Calculated properties

DFT-PBE run on ordered Ge0.5Si0.5O2 (Cmmm), Ag substituting for Si, 1 out of 4 finished: cell length a = 6.281 Å, lattice parameter b = 6.273 Å, lattice parameter c = 2.875 Å, mean dopant-site bond length (CN = 6) = 2.035 Å, volume change per atom = 5.742 %
DFT-PBE run on Ni4AgCuSn2 (R-3m), Co substituting for Ni (next to 1 Ag, 3 Cu, 6 Ni and 4 Sn), +1.6% biaxial strain in the (0001) plane (cubic {111}), 6.25% Co substitution finished: cell length a = 4.370 Å, lattice parameter c = 20.97 Å, mean dopant-site bond length (CN = 14) = 2.810 Å, volume change per atom = -0.034 %